Computed values

Within r2SCAN+rVV10, a 5-atom W cluster on bare WC(0001), ending in W (lowest heaped or upright form) is found to have a minimum W-W interatomic distance in the cluster of 2.49 Å, a shortest bond length to surface W of 2.48 Å, an overall charge state of the cluster from Bader charge analysis of -0.35 e, a net Hirshfeld spin moment of the cluster of 0.0 μ_B and a cluster–substrate binding energy excluding the relaxation of the detached cluster (positive = bound) of 17.42 eV. An H atom (of a hydroxyl; nearest O at 0.972 and 1.90 Å; its O has Ga at 2.00 Å (which has 5 O), Zn at 2.04 Å (5 O), In at 2.31 Å (5 O)) at interstitial H (charge -1; as a hydroxyl; nearest metals Ga at 2.3 Å, Ga at 2.4 Å, Zn at 2.4 Å, In at 2.6 Å and Zn at 2.7 Å) in amorphous InGaZnO4 was studied in LAK on r2SCAN geometries (remark: such values missed their lab check, which had only other elements; a learned potential made the glass; it may ionize in a larger cell; metals trap two of the electrons, and in HSE06 such forms are almost never as stable as charge +1; includes a lasting rearrangement of the glass), where its ²H quadrupole coupling constant C_Q equals 0.258 MHz and its electric-field-gradient (EFG) asymmetry η equals 0.02. an isolated neutral Ti–Cd atom pair (lowest electronic state found, relative to the separate atoms) was studied in scalar-relativistic Hartree-Fock (remark: not checked against measurements), where its two-body interaction energy at 0.7 Å separation equals 578.1 eV, its two-body interaction energy at 0.8 Å separation equals 345.6 eV, its two-body interaction energy at 0.9 Å separation equals 217.7 eV, its two-body interaction energy at 1 Å separation equals 142.5 eV, its two-body interaction energy at 1.1 Å separation equals 95.70 eV and its two-body interaction energy at 1.2 Å separation equals 65.48 eV. Within PBE0-D3(BJ)//ωB97X-D3(BJ), the gas-phase dissociative electron attachment e⁻ + WOF4(OMe2) → WF4(OMe2) + O⁻ (remark: not checked against measurements) is found to have a thermochemical threshold at 0 K of 5.91 eV. Tricarbonyl(2,3-dimethylbutadiene)ruthenium adsorbed on AlN(0001), with NH2 on three in four of the top Al atoms and NH3 on the rest (1.00 nm² cell) was studied in transition-state theory on optB88-vdW//r2SCAN+rVV10 (remark: not checked against measurements; the polar slab has an unscreened field), where its Arrhenius parameter Ea of molecular desorption at 250 °C equals 0.69 eV, its log10 k_des (k_des in s⁻¹) for desorption of the intact molecule at 150 °C equals 9.7, its log10 k_des (k_des in s⁻¹) for desorption of the intact molecule at 250 °C equals 11.3, its log10 k_des (k_des in s⁻¹) for desorption of the intact molecule at 350 °C equals 12.3 and its log10 k_des (k_des in s⁻¹) for desorption of the intact molecule at 450 °C equals 13.1. Within transition-state theory on ωB97M-V//r2SCAN+rVV10 with a CCSD(T) cluster correction, the reaction SnH3* → SnH* + H2(g) (elimination from an adsorbed fragment; the group's H leaves with one of its own H atoms) at two bonded surface atoms (Si-SnH3 and Si-H) on hydrogen-passivated silicon (110) surface outside the reaction site (1.25 nm² cell) (remark: not checked against measurements; a higher saddle may lie on the way; the surface rearranged as it relaxed) is found to have a lg(k/s⁻¹) at 400 °C of 2.4, a lg(k/s⁻¹) at 600 °C of 5.0, a lg(k/s⁻¹) at 800 °C of 6.5 and a lg(k/s⁻¹) at 1000 °C of 7.6. Within optB88-vdW//rev-vdW-DF2, the reaction CH3OH* → CH3* + OH* on Si-terminated C54-TiSi2(111) (remark: the same calculation in rev-vdW-DF2 missed its lab check; a structure isn't fully relaxed) is found to have a forward barrier Ea,fwd, referenced to the adsorbed reactant of 0.96 eV and a transition-state level on the energy profile, with the gas-phase reactant as zero of 0.45 eV. Within RPBE + dilute-defect thermodynamics, a vacancy on the silicon sublattice in hafnium silicide HfSi in Pnma (remark: the same calculation in r2SCAN missed its lab check on diffusion in compounds) is found to have an effective defect formation energy E_f,eff from the local Arrhenius slope of concentration at 300 °C, stoichiometric compound of 2.00 eV, an Arrhenius formation energy at 300 °C in Hf-rich material (0.2 at.% excess Hf) of 0.00 eV and an Arrhenius formation energy at 300 °C in Si-rich material (0.2 at.% excess Si) of 3.45 eV.